Simulation summary

When the aqueous cleavage of the Si-Si bond of Si(SiH3)(CH3)(OH)-SiH3 (a cluster model of silicon with carbon) by OH⁻ (plus 3 explicit H2O, etchant conc. 1 M, proceeding associatively) is calculated with ωB97M-V/SMD//B3LYP-D4 (remark: this method missed its lab check), the ΔG of the product complex vs. separated reactants (25 °C) is -104.8 kJ mol⁻¹.